DFT results

one N2 molecule on free-standing graphene with a divacancy, at the transition state for permeation; HSE06-D3(BJ) on r²SCAN+rVV10 geometries (remark: bonds of the sheet break open; the gas bonds to the opening on its way, and may stay there; the molecule splits and forms again on the way; the molecule can also react with the sheet); magnitude of the largest atomic moment opposing the main one, in its PAW sphere 0.45 μB; largest local magnetic moment (magnitude, within the PAW sphere) 0.46 μB